Calculated properties

[SCAN] NiPt2Ti3Si3 (space group P3m1): conduction-band effective mass = 1.88 m_e
[AM05] 2H delafossite AlCuO2: conduction-band effective mass = 0.64 m_e
[DFT (r2SCAN)] CdBH5 (space group C2/c), on the lattice of ZnBH5: conduction-band effective mass = 0.61 m_e
[DFT (PBEsol)] HgRbCsTe (space group P4222) (remark: doubtful): conduction-band effective mass = 0.32 m_e
[r2SCAN+D3(BJ)] C15H7Cl2N4O2 (space group P21/c), at 0.5 GPa: conduction-band effective mass = 0.91 m_e
[WC] NbScBa2O6 (space group Amm2), -1.5% biaxial strain in the (010) plane: conduction-band effective mass = 0.89 m_e
[LAK] ordered W0.75Mo0.25O3 (space group Pmm2) (remark: doubtful): conduction-band effective mass = 0.30 m_e
[DFT (PBEsol)] B6NP5 (space group Pmm2): conduction-band effective mass = 0.40 m_e
[r2SCAN+D3(BJ)] C4H5IN2O (space group P-1), -1.5% biaxial strain in the (010) plane (remark: doubtful): conduction-band effective mass = 1.46 m_e
[DFT (r2SCAN)] thortveitite (Sc2Si2O7), at 5 GPa: conduction-band effective mass = 1.90 m_e
[DFT (PBEsol)] BaSCl (space group C2/m): conduction-band effective mass = 0.83 m_e
[hybrid DFT (HSE06)] Cd2PbSnBr4I4 (space group P-1), +0.75% biaxial strain in the (100) plane: conduction-band effective mass = 0.36 m_e
[DFT (LDA)] C4H8N2O2Se (space group P-1), -3% uniaxial strain along [010] (remark: doubtful): conduction-band effective mass = 3.48 m_e
[hybrid DFT (HSE06)] Li2ZnGeSe4 (space group I-42m), on the lattice of Li2ZnGeS4: conduction-band effective mass = 0.28 m_e
[DFT (PBEsol)] FeAuClBr3 (space group P1) (remark: doubtful): conduction-band effective mass = 6.66 m_e
[vdW-DF2] Mg3Zn4Se3Te4 (space group R3m): conduction-band effective mass = 0.10 m_e
[DFT (r2SCAN)] ordered In0.2Ga0.8P0.4As0.6 (space group Imm2): conduction-band effective mass = 0.07 m_e
[DFT (r2SCAN)] ZnSb2O6 (space group C2/m), at 5 GPa: conduction-band effective mass = 0.26 m_e
[DFT (r2SCAN)] Cs2NaNF6 (space group Fm-3m), at 9 GPa: conduction-band effective mass = 1.54 m_e
[hybrid DFT (HSE06)] AuScSe2 (space group P3m1) (remark: doubtful): conduction-band effective mass = 0.22 m_e
[DFT (r2SCAN)] Au2MgSiSe4 (space group I-42m) (remark: doubtful: the gap is so narrow that the bands may be inverted): conduction-band effective mass = 0.05 m_e
[DFT (PBEsol)] ordered Sn2HgS1.5Te1.5 (space group Pm), at 2 GPa (remark: doubtful: the gap is so narrow that the bands may be inverted): conduction-band effective mass = 0.15 m_e
[hybrid DFT (HSE06)] BeTe (space group F-43m), +2.4% uniaxial strain along [110], other dimensions held: conduction-band effective mass = 0.35 m_e
[DFT (r2SCAN)] Al2InAs3 (space group Cm), Cm order: conduction-band effective mass = 0.10 m_e